DFT results

We ran HSE06-D3(BJ)//r²SCAN+rVV10 on the reaction O-H* + HfCl4 → O-HfCl3* + HCl at a full inhibitor layer of acetic acid (bound by AcOH + OH* → C2H3O2* + H2O; 3.4 per nm²) on amorphous SiO2 with 4.1 OH/nm² (surface cell area 1.45 nm²) (remark: not checked against measurements; one patch of a glass that a learned potential made; the slab has a lower form) and found that its transition-state energy (relative to the separated reactants) is -0.08 eV, its activation barrier (from the adsorbed state) is 1.29 eV, its shift of the transition-state energy by the inhibitor (inhibited less uninhibited surface, each at its best site) is 0.65 eV and its reaction energy (from the separated reactants to the separated products) is -0.29 eV.